At the harmonic transition-state theory on RPBE//rev-vdW-DF2 level, Ti(CH3CH(CH3)O)(NH2)(ad) → Ti(NH2)(ad) + CH3CH(CH3)O(ad) on TiN(100) (N/Ti termination) (remark: the saddle has no imaginary mode on a rigid slab) shows a log10 of the forward rate constant in s⁻¹ at 200 °C of -11.8, a log10 of the forward rate constant in s⁻¹ at 300 °C of -7.6, a log10 of the forward rate constant in s⁻¹ at 400 °C of -4.6 and a log10 k_b (s⁻¹ per site, unit coverages) at 300 °C of 6.0.